First-principles data

When C1 Cr1 Mo1 [Pna2₁] (double counting: fixed, bands: pbesol, kelvin: 600) is calculated with PBEsol+DMFT at 600 K with a fixed double counting, paramagnetic, the paramagnet's gap by DMFT is 0.0 eV, the mass enhancement by DMFT is 1.50, the electronic heat capacity coefficient γ by DMFT, per formula unit is 8.0 mJ/(mol K²), the paramagnet's largest lasting local moment along one axis by DMFT is 0.55 μB and the largest instantaneous local moment along one axis by DMFT is 2.10 μB.
We ran PBEsol+DMFT at 600 K with J = 0.7 eV and a fixed double counting, paramagnetic on Co9 Lu6 Mn1 Si2 [P3̄m1] (j: 0.7, double counting: fixed, bands: pbesol, kelvin: 600) and found that its paramagnet's gap by DMFT is 0.0 eV, its mass enhancement by DMFT is 1.63, its electronic heat capacity coefficient γ by DMFT, per formula unit is 84.9 mJ/(mol K²), its paramagnet's largest lasting local moment along one axis by DMFT is 1.76 μB and its largest instantaneous local moment along one axis by DMFT is 2.60 μB.
We ran r²SCAN+DMFT at 600 K with a fixed double counting, paramagnetic on Pd1 Si1 Sr1 [P2₁3] and found that its paramagnet's gap by DMFT is 0.0 eV, its mass enhancement by DMFT is 1.00, its electronic heat capacity coefficient γ by DMFT, per formula unit is 1.4 mJ/(mol K²), its largest instantaneous local moment along one axis by DMFT is 0.63 μB and its paramagnet's largest lasting local moment along one axis by DMFT is 0.01 μB.
We ran r²SCAN+DMFT at 600 K with U = 7 eV and a fixed double counting, paramagnetic on Ge3 Mn4 Ru2 Ti3 [I4/mmm] (u: 7.0, double counting: fixed, bands: r2scan, kelvin: 600) and found that its paramagnet's gap by DMFT is 0.0 eV, its paramagnet's largest lasting local moment along one axis by DMFT is 1.05 μB and its largest instantaneous local moment along one axis by DMFT is 2.21 μB.
When MnO3 [Ama2] (double counting: fixed, bands: pbesol, kelvin: 600) is calculated with PBEsol+DMFT at 600 K with a fixed double counting, paramagnetic, the paramagnet's gap by DMFT is 0.0 eV, the mass enhancement by DMFT is 1.69, the electronic heat capacity coefficient γ by DMFT, per formula unit is 7.6 mJ/(mol K²), the paramagnet's largest lasting local moment along one axis by DMFT is 0.47 μB and the largest instantaneous local moment along one axis by DMFT is 1.83 μB.
We ran PBEsol+DMFT at 600 K with U = 6.2 eV and a fixed double counting, paramagnetic on NiFe2Se3 [Pmmn] (u: 6.2, double counting: fixed, kelvin: 600) and found that its paramagnet's gap by DMFT is 0.0 eV, its mass enhancement by DMFT is 2.75, its electronic heat capacity coefficient γ by DMFT, per formula unit is 45.6 mJ/(mol K²), its paramagnet's largest lasting local moment along one axis by DMFT is 1.70 μB and its largest instantaneous local moment along one axis by DMFT is 2.41 μB.
We ran PBEsol+DMFT at 600 K with a fixed double counting, paramagnetic on Hf1 Mn2 Ti1 [Fm3̄m] (double counting: fixed, bands: pbesol, kelvin: 600) and found that its paramagnet's gap by DMFT is 0.0 eV, its mass enhancement by DMFT is 1.87, its electronic heat capacity coefficient γ by DMFT, per formula unit is 31.2 mJ/(mol K²), its paramagnet's largest lasting local moment along one axis by DMFT is 1.03 μB and its largest instantaneous local moment along one axis by DMFT is 2.23 μB.
We ran r²SCAN+DMFT at 600 K with a fixed double counting, paramagnetic on Co2 Fe2 Mg1 Zr1 [Imm2] (double counting: fixed, bands: r2scan, kelvin: 600) and found that its paramagnet's gap by DMFT is 0.0 eV, its paramagnet's largest lasting local moment along one axis by DMFT is 1.25 μB and its largest instantaneous local moment along one axis by DMFT is 2.09 μB.
We ran r²SCAN+DMFT at 600 K with a fixed double counting, paramagnetic on Fe8Rh3Pd [P4/mmm] and found that its paramagnet's gap by DMFT is 0.0 eV, its largest instantaneous local moment along one axis by DMFT is 2.74 μB and its paramagnet's largest lasting local moment along one axis by DMFT is 2.50 μB.
When Li4Ba2Fe2Al2As5P [Pmm2] (double counting: fixed, bands: r2scan, kelvin: 600) is calculated with r²SCAN+DMFT at 600 K with a fixed double counting, paramagnetic, the paramagnet's gap by DMFT is 0.0 eV, the paramagnet's largest lasting local moment along one axis by DMFT is 0.80 μB and the largest instantaneous local moment along one axis by DMFT is 2.02 μB.
When Sm5Co7BH9 [P4/nmm] (double counting: fixed, bands: r2scan, kelvin: 600) is calculated with r²SCAN+DMFT at 600 K with a fixed double counting, paramagnetic (remark: 4f levels left out; 4f moments left out), the paramagnet's gap by DMFT is 0.0 eV, the paramagnet's largest lasting local moment along one axis by DMFT is 0.89 μB and the largest instantaneous local moment along one axis by DMFT is 1.61 μB.
We ran r²SCAN+DMFT at 600 K with a fixed double counting, paramagnetic on Mg3NbFeCo [F-43m] (double counting: fixed, bands: r2scan, kelvin: 600) and found that its paramagnet's gap by DMFT is 0.0 eV, its paramagnet's largest lasting local moment along one axis by DMFT is 0.68 μB and its largest instantaneous local moment along one axis by DMFT is 1.89 μB.
We ran PBEsol+DMFT at 600 K with a fixed double counting, paramagnetic on Co1 Ge1 La1 [P4/nmm] (double counting: fixed, bands: pbesol, kelvin: 600) and found that its paramagnet's gap by DMFT is 0.0 eV, its mass enhancement by DMFT is 2.10, its electronic heat capacity coefficient γ by DMFT, per formula unit is 20.4 mJ/(mol K²), its paramagnet's largest lasting local moment along one axis by DMFT is 0.60 μB and its largest instantaneous local moment along one axis by DMFT is 1.53 μB.
When C20 Fe1 Ta1 Ti18 [I4/m] (double counting: fixed, bands: pbesol, kelvin: 600) is calculated with PBEsol+DMFT at 600 K with a fixed double counting, paramagnetic, the paramagnet's gap by DMFT is 0.0 eV, the mass enhancement by DMFT is 1.40, the electronic heat capacity coefficient γ by DMFT, per formula unit is 31.1 mJ/(mol K²), the paramagnet's largest lasting local moment along one axis by DMFT is 0.85 μB and the largest instantaneous local moment along one axis by DMFT is 1.86 μB.
When Co7 Ni1 [Fm3̄m] is calculated with r²SCAN+DMFT at 600 K with a fixed double counting, paramagnetic, the paramagnet's gap by DMFT is 0.0 eV, the largest instantaneous local moment along one axis by DMFT is 1.56 μB and the paramagnet's largest lasting local moment along one axis by DMFT is 0.61 μB.
We ran PBEsol+DMFT at 600 K, paramagnetic on Cr1 Nb9 O7 [P4/mmm] (double counting: following, bands: pbesol, kelvin: 600) and found that its paramagnet's gap by DMFT is 0.0 eV, its mass enhancement by DMFT is 1.21, its electronic heat capacity coefficient γ by DMFT, per formula unit is 18.6 mJ/(mol K²), its paramagnet's largest lasting local moment along one axis by DMFT is 0.50 μB and its largest instantaneous local moment along one axis by DMFT is 1.94 μB.
When Fe2 Ni1 Y5 [P3m1] (double counting: fixed, bands: pbesol, kelvin: 600) is calculated with PBEsol+DMFT at 600 K with a fixed double counting, paramagnetic, the paramagnet's gap by DMFT is 0.0 eV, the mass enhancement by DMFT is 1.40, the electronic heat capacity coefficient γ by DMFT, per formula unit is 47.6 mJ/(mol K²), the paramagnet's largest lasting local moment along one axis by DMFT is 0.80 μB and the largest instantaneous local moment along one axis by DMFT is 1.91 μB.
We ran r²SCAN+DMFT at 600 K with a fixed double counting, paramagnetic on WMnIr2 [Pmm2] (double counting: fixed, bands: r2scan, kelvin: 600) and found that its paramagnet's gap by DMFT is 0.0 eV, its lasting local moment by DMFT is 0.96 μB and its instantaneous local moment by DMFT is 2.3 μB.
When Mn1 N1 Ti1 [P4/mmm] (double counting: fixed, bands: r2scan, kelvin: 600) is calculated with r²SCAN+DMFT at 600 K with a fixed double counting, paramagnetic, the paramagnet's gap by DMFT is 0.0 eV, the paramagnet's largest lasting local moment along one axis by DMFT is 0.88 μB and the largest instantaneous local moment along one axis by DMFT is 2.10 μB.
We ran PBEsol+DMFT at 600 K with a fixed double counting, paramagnetic on N2 V1 Zn1 [I4̄2d] (double counting: fixed, bands: pbesol, kelvin: 600) and found that its paramagnet's gap by DMFT is 0.0 eV, its mass enhancement by DMFT is 1.64, its electronic heat capacity coefficient γ by DMFT, per formula unit is 19.3 mJ/(mol K²), its paramagnet's largest lasting local moment along one axis by DMFT is 0.59 μB and its largest instantaneous local moment along one axis by DMFT is 1.71 μB.
We ran r²SCAN+DMFT at 600 K with a fixed double counting, paramagnetic on Pd2 Ti1 Tl1 [Fm3̄m] (double counting: fixed, bands: r2scan, kelvin: 600) and found that its paramagnet's gap by DMFT is 0.0 eV, its mass enhancement by DMFT is 1.21, its electronic heat capacity coefficient γ by DMFT, per formula unit is 8.6 mJ/(mol K²), its paramagnet's largest lasting local moment along one axis by DMFT is 0.24 μB and its largest instantaneous local moment along one axis by DMFT is 1.58 μB.
We ran PBEsol+DMFT at 600 K, paramagnetic on MnTaN [P4/nmm] (double counting: following, bands: pbesol, kelvin: 600) and found that its paramagnet's gap by DMFT is 0.0 eV, its mass enhancement by DMFT is 2.70, its electronic heat capacity coefficient γ by DMFT, per formula unit is 35.3 mJ/(mol K²), its paramagnet's largest lasting local moment along one axis by DMFT is 1.23 μB and its largest instantaneous local moment along one axis by DMFT is 2.23 μB.
We ran r²SCAN+DMFT at 600 K with a fixed double counting, paramagnetic on Bi2 Co1 Rh1 [Pmm2] (double counting: fixed, bands: r2scan, kelvin: 600) and found that its paramagnet's gap by DMFT is 0.0 eV, its paramagnet's largest lasting local moment along one axis by DMFT is 0.70 μB and its largest instantaneous local moment along one axis by DMFT is 1.57 μB.
We ran r²SCAN+DMFT at 600 K with a fixed double counting, paramagnetic on Al2 Co1 Cr1 [P4/mmm] (double counting: fixed, bands: r2scan, kelvin: 600) and found that its paramagnet's gap by DMFT is 0.0 eV, its paramagnet's largest lasting local moment along one axis by DMFT is 2.32 μB and its largest instantaneous local moment along one axis by DMFT is 2.90 μB.
We ran r²SCAN+DMFT at 600 K with a fixed double counting, paramagnetic on As1 Fe2 Mo2 Si1 [Pmc2₁] (double counting: fixed, bands: r2scan, kelvin: 600) and found that its paramagnet's gap by DMFT is 0.0 eV and its paramagnet's largest lasting local moment along one axis by DMFT is 0.80 μB.
When NbV3Cr4Al4 [P4mm] is calculated with r²SCAN+DMFT at 600 K with a fixed double counting, paramagnetic, the paramagnet's gap by DMFT is 0.0 eV, the mass enhancement by DMFT is 1.33, the electronic heat capacity coefficient γ by DMFT, per formula unit is 24.0 mJ/(mol K²), the instantaneous local moment by DMFT is 1.97 μB and the lasting local moment by DMFT is 0.30 μB.
We ran PBEsol+DMFT at 600 K with a fixed double counting, paramagnetic on Nb4GaC2 [Cmcm] and found that its paramagnet's gap by DMFT is 0.0 eV, its mass enhancement by DMFT is 1.08, its electronic heat capacity coefficient γ by DMFT, per formula unit is 8.1 mJ/(mol K²), its largest instantaneous local moment along one axis by DMFT is 1.69 μB and its paramagnet's largest lasting local moment along one axis by DMFT is 0.09 μB.
We ran r²SCAN+DMFT at 600 K with a fixed double counting, paramagnetic on Hf2Mn3Al [R-3m] (double counting: fixed, kelvin: 600) and found that its paramagnet's gap by DMFT is 0.0 eV and its largest instantaneous local moment along one axis by DMFT is 2.22 μB.
When N2 Ti4 Zn1 [Cmcm] is calculated with PBEsol+DMFT at 600 K with a fixed double counting, paramagnetic, the paramagnet's gap by DMFT is 0.0 eV, the mass enhancement by DMFT is 1.18, the electronic heat capacity coefficient γ by DMFT, per formula unit is 6.7 mJ/(mol K²), the largest instantaneous local moment along one axis by DMFT is 1.60 μB and the paramagnet's largest lasting local moment along one axis by DMFT is 0.11 μB.
We ran PBEsol+DMFT at 600 K with a fixed double counting, paramagnetic on Co1 Mn3 Sc2 [C2/m] (double counting: fixed, bands: pbesol, kelvin: 600) and found that its paramagnet's gap by DMFT is 0.0 eV, its lasting local moment by DMFT is 2.12 μB and its instantaneous local moment by DMFT is 2.82 μB.
We ran r²SCAN+DMFT at 600 K with a fixed double counting, paramagnetic on Al1 C2 Cr3 [P6₃/mmc] (double counting: fixed, bands: r2scan, kelvin: 600) and found that its paramagnet's gap by DMFT is 0.0 eV, its paramagnet's largest lasting local moment along one axis by DMFT is 0.64 μB and its largest instantaneous local moment along one axis by DMFT is 2.03 μB.
We ran r²SCAN+DMFT at 600 K with a fixed double counting, paramagnetic on Mn1 W3 Zr2 [P6₃/mmc] (double counting: fixed, bands: r2scan, kelvin: 600) and found that its paramagnet's gap by DMFT is 0.0 eV, its mass enhancement by DMFT is 1.24, its electronic heat capacity coefficient γ by DMFT, per formula unit is 11.5 mJ/(mol K²), its lasting local moment by DMFT is 0.52 μB and its instantaneous local moment by DMFT is 2.15 μB.